compound, space group, theory, result, experiment
YScBr6, "C2, No. 5", r2SCAN+rVV10 shifted to the HSE06 gap, "n (λ = 589 nm, E nearly ⊥ ab) 1.94; RI at 589 nm (vibration direction 3° from a) 1.98; real part of the refractive index for E ∥ b at 589 nm 1.98", -
K3SrF7, "Cm, No. 8", r2SCAN shifted to the HSE06 gap, "RI at 589 nm (vibration direction 3° from a) 1.36; real part of the refractive index for E ∥ b at 589 nm 1.37; n (λ = 589 nm, E nearly ⊥ ab) 1.61", -
K6Na3GaSb4, P63/mmc, r2SCAN+rVV10 shifted to the HSE06 gap, real part of the refractive index at 589 nm with the electric field perpendicular to c 3.81; index of refraction along c at a wavelength of 589 nm 2.92, -
CsLi2SeBr, "I4mm, No. 107", r2SCAN+rVV10 shifted to the HSE06 gap, real part of the refractive index at 589 nm with the electric field perpendicular to c 1.93; index of refraction along c at a wavelength of 589 nm 1.94, -
KIrF5, "C2/c, No. 15", r2SCAN shifted to the HSE06 gap, RI at 589 nm (vibration direction 18° from a) 1.66; real part of the refractive index for E ∥ b at 589 nm 1.67; index of refraction at 589 nm for light polarized 14° from the c-axis 1.70, -
K2MgSiSe4, I-42m, r2SCAN+rVV10 shifted to the HSE06 gap, real part of the refractive index at 589 nm with the electric field perpendicular to c 2.21; index of refraction along c at a wavelength of 589 nm 2.33, -
CuP4Se4I, "Cmce, No. 64", r2SCAN+rVV10 shifted to the HSE06 gap, "n (E ∥ a, λ = 589 nm) 3.03; real part of the refractive index for E ∥ b at 589 nm 2.65; index of refraction along c at a wavelength of 589 nm 2.76", -
PtRhF6, "P-1, No. 2", r2SCAN shifted to the HSE06 gap, "n (λ = 589 nm, E at 30° to b) 2.28; RI at 589 nm (vibration direction 40° from a) 2.30; index of refraction at 589 nm for light polarized 60° from the c-axis 2.48", -
boron oxide-I, -, r2SCAN shifted to the HSE06 gap, real part of the refractive index at 589 nm with the electric field perpendicular to c 1.64; index of refraction along c at a wavelength of 589 nm 1.61, "refractive index = 1.653 (B2O3-I (trigonal), single crystal, at 589 nm, in the basal plane, immersion), refractive index = 1.632 (B2O3-I (trigonal), single crystal, at 589 nm, along c, immersion)"
Bi2GeSe4, "R-3m, No. 166", r2SCAN shifted to the HSE06 gap + SOC, real part of the refractive index at 589 nm with the electric field perpendicular to c 5.01; index of refraction along c at a wavelength of 589 nm 5.39, -
NaMoF6, "C2/m, No. 12", r2SCAN+U shifted to the HSE06 gap, RI at 589 nm (vibration direction 47° from a) 1.53; index of refraction at 589 nm for light polarized 12° from the c-axis 1.54; real part of the refractive index for E ∥ b at 589 nm 1.55, -
K2NaNpO5, Immm, r2SCAN shifted to the HSE06 gap + SOC, "n (E ∥ a, λ = 589 nm) 1.88; real part of the refractive index for E ∥ b at 589 nm 1.88; index of refraction along c at a wavelength of 589 nm 1.89", -
AgBi2InSe5, "Cmc21, No. 36", r2SCAN shifted to the HSE06 gap + SOC, "n (E ∥ a, λ = 589 nm) 4.82; real part of the refractive index for E ∥ b at 589 nm 4.66; index of refraction along c at a wavelength of 589 nm 4.40", -
NaAgMoBr6, "P-31c, No. 163", r2SCAN+U+rVV10 shifted to the HSE06 gap, real part of the refractive index at 589 nm with the electric field perpendicular to c 2.06; index of refraction along c at a wavelength of 589 nm 1.48, -
K2SBr2Cl4, "I4/m, No. 87", r2SCAN+rVV10 shifted to the HSE06 gap, real part of the refractive index at 589 nm with the electric field perpendicular to c 2.40; index of refraction along c at a wavelength of 589 nm 2.87, -
Ba2Fe(BO3)2, "P-1, No. 2", r2SCAN+U shifted to the HSE06 gap, "n (λ = 589 nm, E nearly ⊥ ab) 1.80; n (λ = 589 nm, E at 51° to b) 1.89; RI at 589 nm (vibration direction 22° from a) 1.89", -
CsPbPO4, "Pnma, No. 62", r2SCAN shifted to the HSE06 gap, "n (E ∥ a, λ = 589 nm) 1.84; real part of the refractive index for E ∥ b at 589 nm 1.83; index of refraction along c at a wavelength of 589 nm 1.82", -
Na2SmYTe4, "P2/m, No. 10", r2SCAN+rVV10 shifted to the HSE06 gap, "index of refraction at 589 nm for light polarized perpendicular to the ab-plane 2.77; n (E ∥ a, λ = 589 nm) 3.09; real part of the refractive index for E ∥ b at 589 nm 3.09", -
NaCrP2S7, "C2, No. 5", r2SCAN shifted to the HSE06 gap, "index of refraction at 589 nm for light polarized perpendicular to the ab-plane 2.24; real part of the refractive index for E ∥ b at 589 nm 2.41; n (E ∥ a, λ = 589 nm) 2.48", -
Rb5CmO4, "Pmmn, No. 59", r2SCAN+rVV10 shifted to the HSE06 gap, "n (E ∥ a, λ = 589 nm) 1.78; real part of the refractive index for E ∥ b at 589 nm 1.78; index of refraction along c at a wavelength of 589 nm 1.76", -
Na3MnCl6, P21/c, r2SCAN+U shifted to the HSE06 gap, real part of the refractive index for E ∥ b at 589 nm 1.67; RI at 589 nm (vibration direction 46° from a) 1.87; index of refraction at 589 nm for light polarized 14° from the c-axis 1.98, -
ordered Rb0.5K0.5ZnAs0.5P0.5, "P3m1, No. 156", r2SCAN+rVV10 shifted to the HSE06 gap, real part of the refractive index at 589 nm with the electric field perpendicular to c 3.43; index of refraction along c at a wavelength of 589 nm 2.34, -
CsRb3Cd2Pb2, Pm, r2SCAN shifted to the HSE06 gap, RI at 589 nm (vibration direction 49° from a) 3.82; real part of the refractive index for E ∥ b at 589 nm 3.94; index of refraction at 589 nm for light polarized 33° from the c-axis 2.20, -
Li2CuMgF6, P1, r2SCAN shifted to the HSE06 gap, RI at 589 nm (vibration direction 63° from a) 1.39; index of refraction at 589 nm for light polarized 8° from the c-axis 1.42; RI at 589 nm (vibration direction 28° from a) 1.43, -
LiAlS3O6Cl4, "Pnma, No. 62", r2SCAN+rVV10 shifted to the HSE06 gap, "n (E ∥ a, λ = 589 nm) 1.81; real part of the refractive index for E ∥ b at 589 nm 1.71; index of refraction along c at a wavelength of 589 nm 1.65", -
potassium oxalate, "Pbam, No. 55", r2SCAN shifted to the HSE06 gap, "n (E ∥ a, λ = 589 nm) 1.68; real part of the refractive index for E ∥ b at 589 nm 1.60; index of refraction along c at a wavelength of 589 nm 1.45", -
LiCaNpN3, "P21/m, No. 11", r2SCAN shifted to the HSE06 gap, index of refraction at 589 nm for light polarized 31° from the c-axis 2.43; RI at 589 nm (vibration direction 44° from a) 2.78; real part of the refractive index for E ∥ b at 589 nm 3.09, -
TlCm3O6, "Cmc21, No. 36", r2SCAN shifted to the HSE06 gap, "n (E ∥ a, λ = 589 nm) 2.28; real part of the refractive index for E ∥ b at 589 nm 2.38; index of refraction along c at a wavelength of 589 nm 2.55", -
RaTi(BO3)2, R-3m, r2SCAN shifted to the HSE06 gap, real part of the refractive index at 589 nm with the electric field perpendicular to c 1.99; index of refraction along c at a wavelength of 589 nm 1.85, -
lead-tin yellow type I, "P42/mbc, No. 135", r2SCAN shifted to the HSE06 gap, real part of the refractive index at 589 nm with the electric field perpendicular to c 2.27; index of refraction along c at a wavelength of 589 nm 2.28, "refractive index = 2.29 (tetragonal, at 589 nm, in the basal plane), refractive index = 2.31 (tetragonal, at 589 nm, along c)"
MgZnTe2, R3m, r2SCAN+rVV10 shifted to the HSE06 gap, real part of the refractive index at 589 nm with the electric field perpendicular to c 2.73; index of refraction along c at a wavelength of 589 nm 2.67, -
Tl2Sm2NpS6, C2/m, r2SCAN+rVV10 shifted to the HSE06 gap, "n (λ = 589 nm, E nearly ⊥ ab) 2.52; n (E ∥ a, λ = 589 nm) 2.59; real part of the refractive index for E ∥ b at 589 nm 2.63", -